CaMgBi, (100) surface slab, thickness t ≈ 9 Å (ordered-cell indices) by HSE -> computed band gap 0.00 eV
CdZn3Se4 (Cm, no. 8), Cu replacing Cd, 1-in-4 replacement by GGA-PBEsol -> computed gap between filled and empty levels 0.000 eV
La2Zn4Al3Si (P-4m2, no. 115), neutral antisite Si on the Zn sublattice (site 2 of 3), 40-atom supercell, elemental reference states by SG4 (remark: doubtful: it includes the strain energy of another functional's geometry) -> formation energy -0.09 eV
In4SbSe3 (I4/mmm, no. 139), (100) facet, 8.8 Å slab by GGA-PBEsol -> work function 4.28 eV
MnCo2 (Fd-3m), Cr substituting for Mn, 1 in 8 by HSE -> substitution energy 0.87 eV
CaPd4Ge2 (P42/mnm, no. 136), Li replacing Pd, 1-in-16 replacement by r2SCAN+rVV10 -> density of states within about 0.4 eV of the Fermi level 0.432 states/eV per atom
HfRuNiSi2 (I-4m2, no. 119) by TM (remark: doubtful: it includes the strain energy of another functional's geometry) -> formation energy -0.81 eV/atom
PtGe2 (Fm-3m, no. 225), (111) facet, 10.4 Å slab by GGA-PBEsol -> density of states within about 0.2 eV of the Fermi level 0.401 states/eV per atom